Task: estimate the hybrid DFT (HSE06) result for Ba₃As₂P in #189.
Answer: theoretical minimum direct energy gap 1.145 eV

Q: What does TM give for PdPt3Sn8 in Pm-3m?
A: The theoretical E_gap is 0.00 eV.

Task: estimate the hybrid DFT (HSE06) result for fergusonite LuNbO₄ in #15.
Answer: theoretical E_gap 5.30 eV

Task: estimate the DFT-PBEsol result for Mn₅Pt₄Au in #123 (collinear AFM, moments changing sign from one (100) plane to the next).
Answer: D(E) averaged from about 0.4 eV below to about 0.4 eV above EF 0.472 states/eV per atom, largest on-site spin moment 3.675 μ_B and energy difference ΔE with respect to the ferromagnetically initialised state -225.9 meV per Mn atom